DFT results

Formula & Space group & Case & Functional & Remark & Result \\
\hline
wurtzite AlN & P6₃mc & Hf_Al-Li_Al associate, charge 0, spin 1/2, about C1 symmetry, nucleus: Al with 4 N at 1.87 to 1.91 Å, 1.91 Å from the atom with the most spin & PBEsol on HSE06 geometries & - & quadrupole coupling eQVzz/h of ²⁷Al 4.73 MHz; net spin on the atom (in its Voronoi cell) 0.002 electrons \\
sapphire (Al₂O₃) & - & Taᵢ defect, charge 0, spin 1/2, about C1 symmetry, nucleus: Al with 5 O at 1.79 to 2.05 Å, 2.31 Å from the atom with the most spin & HSE06 & - & quadrupole coupling eQVzz/h of ²⁷Al -14.4 MHz; field-gradient asymmetry η 0.18; net spin on the atom (in its Voronoi cell) 0.008 electrons; net s spin on the atom (in its PAW sphere) -0.004 electrons; net p spin on the atom (in its PAW sphere) -0.002 electrons; net d spin on the atom (in its PAW sphere) 0.003 electrons \\
ordered Hf₀.₅Zr₀.₅O₂ & Pc & Al_Zr-Hᵢ associate, polar orthorhombic phase, Hf and Zr in alternate (001) planes, charge +1, spin 1/2, about C1 symmetry, nucleus: Al with 5 O at 1.85 to 1.97 Å and 1 H at 2.13 Å, part of the defect, 2.52 Å from the atom with the most spin & r2SCAN on HSE06 geometries & a lower, rearranged state exists & quadrupole coupling eQVzz/h of ²⁷Al 5.13 MHz; net spin on the atom (in its Voronoi cell) -0.001 electrons \\
monoclinic HfO2 & P21/c & Al on Hf's site next to W on Hf's site, charge 0, spin 1/2, about C1 symmetry, nucleus: Al with 6 O at 1.85 to 2.18 Å, part of the defect, 3.8 Å from the atom with the most spin & DD-PBE0 on HSE06 geometries & - & quadrupole coupling eQVzz/h of ²⁷Al -4.21 MHz; net spin on the atom (in its Voronoi cell) 0.001 electrons \\